{"formula": "SrPdF6", "sg": "Fm-3m", "case": "at the lattice parameters of CaPdF6", "xc": "DD-RSH-CAM", "calculated VBM–CBM gap [eV]": 9.2}